Crystal	Symmetry	System	Method	Remark	Isotropic hyperfine coupling to arsenic-75 [MHz]	b(⁷⁵As) (anisotropic hf term, A∥ = a + 2b) [MHz]
zinc-blende GaAs	F-43m, no. 216	sulfur–vacancy complex (S_As–V_Ga), charge 0, spin 1, about Cs symmetry, nucleus: As with 4 Ga at 2.45 to 2.48 Å, 4.09 Å from the atom with the most spin, mean of 2 alike	HSE06 hybrid DFT	the ground state is unsure; the isotropic part lacks core polarization; in a test radical the isotropic part was over 25% off the all-electron value	8.41	8.93